Computed values

According to SevenNet-l3i5 (machine-learned potential), Nb₂V₃Fe [R3̄m, no. 166] ((0001) in-plane biaxial strain of +3%, no out-of-plane cell relaxation) (remark: without LO-TO splitting) has a top optical phonon of 334 cm-1.
At the PBEsol level, BaMg2AgGa [I4mm] (remark: doubtful: it relaxed to a cell whose proportions differ from the given one's by over 8%; without LO-TO splitting) shows a top optical phonon of 227 cm-1.
At the PBEsol level, half-Heusler MgPtSb [F-43m] shows a bulk modulus of 103 GPa.
According to r2SCAN, PtPd [I4₁/amd, no. 141] has a resistivity times mean free path, ρλ (in the basal plane) of 4.686 10⁻¹⁶ Ω m², a resistivity times mean free path, ρλ (along c) of 5.621 10⁻¹⁶ Ω m² and an energy relative to the CuPt type structure of 17.95 meV/atom.